DFT results

With r2SCAN meta-GGA, we obtain for Ir3Ta2Mg [P4/mmm, no. 123] a mean Bader effective charge QB of Mg of 1.61 e, a mean Bader effective charge QB of Ta of 1.48 e and a mean Bader effective charge QB of Ir of -1.52 e.
With r2SCAN+rVV10, we obtain for WBa4N4Cl2 [P2_1/m, no. 11] a mean Bader effective charge QB of Ba of 1.47 e, a mean Bader effective charge QB of W of 2.25 e, a mean Bader effective charge QB of N of -1.62 e and a mean Bader effective charge QB of Cl of -0.84 e.
With r2SCAN+rVV10, we obtain for PbTl2Rb2Cl6 [C2/m, no. 12] a mean Bader effective charge QB of Rb of 0.86 e, a mean Bader effective charge QB of Tl of 0.74 e, a mean Bader effective charge QB of Pb of 1.31 e and a mean Bader effective charge QB of Cl of -0.75 e.
With r2SCAN meta-GGA, we obtain for La11Co4Ga9 [Cmmm] a mean Bader effective charge QB of La of 1.16 e, a mean Bader effective charge QB of Co of -0.97 e and a mean Bader effective charge QB of Ga of -0.98 e.